Simulation summary

formula & case & method & remark & result \\
\hline
Q³ α-cristobalite SiO$_{2}$(101) surface (4.9 SiOH nm⁻²) & band of the symmetric C-H stretch of CH3 bonded to Si (2 modes per cell) at the reacting site after the step O-H* + SiMe3(NC4H8) → O-SiMe2(NC4H8)* + CH4, 1.6 nm² cell & DFT-PBEsol & the product may have lower forms & bond length averaged over the stretching bonds 1.104 Å \\
clean Mo(110) surface & band of the antisymmetric C-H stretch of CH3 bonded to Al (2 modes per cell) at the reacting site after the step AlMe3 → AlMe2* + Me*, 1.1 nm² cell & DFT-PBEsol & the product may have lower forms & bond length averaged over the stretching bonds 1.104 Å \\
amorphous InGaZnO$_{4}$ with a surface OH density of 6.9 nm⁻² & band of the O-H stretch of OH bonded to Ga and In (one mode per cell) at the reacting site before the step O-H* + O-AlMe2* → (O)2AlMe* + CH4 (earlier: AlMe3 monomer binds at O-H and loses Me as CH4), 1.2 nm² cell & rev-vdW-DF2 & one small patch, and a learned potential made the glass & bond length averaged over the stretching bonds 0.974 Å \\
zinc-blende ZnS(110) slab bearing two intact H$_{2}$S, one SH and one H for every three surface Zn atoms & band of the Hf-Cl stretch of Cl bonded to Hf (mixed with the Zn-S stretch of SH bonded to Hf and Zn; one mode per cell) at the reacting site after the step S-H* + HfCl4 → S-HfCl3* + HCl, 1.2 nm² cell & rev-vdW-DF2 & the product may have lower forms & bond length averaged over the stretching bonds 2.388 Å \\
Si(001)-(2×1) slab with the remaining surface sites passivated by hydrogen & band of the Ge-Si stretch of SiH3 bonded to Ge (mixed with the motion of the slab's own bonds; one mode per cell) at the reacting site after the step SiH3CH3(g) → SiH3* + CH3* (at the two atoms of one dimer (bare Si and bare Ge)), 2.4 nm² cell & DFT-PBEsol & the product may have lower forms & bond length averaged over the stretching bonds 2.375 Å \\
aminated monoclinic HfO2(001), with 3.8 bridging NH2 and 3.8 bridging OH per nm² & band of the N-H stretch of NH bonded to three Hf (one mode per cell) at the reacting site after the step N-H* + HfCl4 → N-HfCl3* + HCl, 1.1 nm² cell & r2SCAN+rVV10 & the product may have lower forms & bond length averaged over the stretching bonds 1.016 Å; Cartesian force constant of the bonded pair projected onto the bond axis 41.0 eV/Å² \\
β-Si3N4(0001) with 6.0 NH2 and 6.0 NH per nm² & band of the symmetric Mo-F stretch of F bonded to Mo (mixed with the motion of the slab's own bonds; one mode per cell) at the reacting site after the step N-H* + MoF6 → N-MoF5* + HF, 1.5 nm² cell & DFT-PBEsol & other bonds also changed, which the equation doesn't show; the product may have lower forms & bond length averaged over the stretching bonds 1.893 Å \\
bare Rh(111) & band of the symmetric Rh-C stretch of C bonded to O and three Rh (mixed with the skeletal bend at Rh bonded to C and 9 Rh; motion of the slab's own bonds; one mode per cell) at the reacting site after the step CoCp(CO)2 → Co(C5H5)(CO)* + CO*, 1.0 nm² cell & rev-vdW-DF2 & the product may have lower forms & bond length averaged over the stretching bonds 2.073 Å \\
Ru(0001), with a quarter layer of O in hcp hollows (2×2) & band of the antisymmetric C-H stretch of CH3 bonded to In (4 modes per cell) at the reacting site after the step InMe3 → InMe2* + Me*, 1.0 nm² cell & rev-vdW-DF2 & the product may have lower forms & bond length averaged over the stretching bonds 1.100 Å \\
hydroxylated alpha-Al$_{2}$O$_{3}$ (0001) carrying 15.3 × 10¹⁴ bridging OH/cm² & band of the Si-O stretch of O bonded to two Al and Si (one mode per cell) at the reacting site after the step O-H* + SiPh(OMe)3 → O-SiPh(OMe)2* + MeOH, 1.4 nm² cell & rev-vdW-DF2 & the product may have lower forms & bond length averaged over the stretching bonds 1.625 Å \\
clean W(110) surface & band of the Hf-Cl stretch of Cl bonded to Hf (one mode per cell) at the reacting site after the step HfCl4 → HfCl3* + Cl*, 1.1 nm² cell & r2SCAN+rVV10 & the product may have lower forms & bond length averaged over the stretching bonds 2.335 Å; Cartesian force constant of the bonded pair projected onto the bond axis 13.4 eV/Å² \\
Si$_{0.5}$Ge$_{0.5}$(100), dimers OH-terminated on Si and H-terminated on Ge, alternating sides along the row & band of the Si-O stretch of OH bonded to Si (mixed with the bend of OH bonded to Si; motion of the slab's own bonds; the higher in wavenumber of 2 such; 3 modes per cell), 1.2 nm² cell & rev-vdW-DF2 & one random arrangement of the alloy & bond length averaged over the stretching bonds 1.677 Å \\